At the PBEsol + non-self-consistent spin-orbit coupling on rescaled r²SCAN geometries level, a suspended (100)-oriented film, 1.16 nm in thickness, of Mo$_{3}$Si (Pm$\bar{3}$n, No. 223) (9 atomic layers, both faces Mo/Si-terminated) shows a N(E$_{F}$) of 0.591 states/(eV atom).
According to r²SCAN+rVV10//rev-vdW-DF2, the reaction cyclo[C(CH2CH3)(SiCl2)CHCHCHCH]* → (EtCp)* + SiCl2* on Ni/Si-terminated NiSi(010) (axes b < a < c) (remark: not checked against measurements) has a reaction energy with each species adsorbed separately of -0.53 eV.